Calculated properties

CH<sub>3</sub>C(C)CHC(C)CH<sub>3</sub> adsorbed on Ru(0001) with an N precoverage of 3.9 nm⁻², 1.02 nm² cell | rev-vdW-DF2 (remark: the layer rearranges into a higher form than its reference, and a lower one may exist; the search may have missed a lower arrangement of the layer) | closest C(ads)–Ru(surf) contact 1.97 angstrom | r<sub>max</sub>(C–C), adsorbate-internal bonds 1.51 angstrom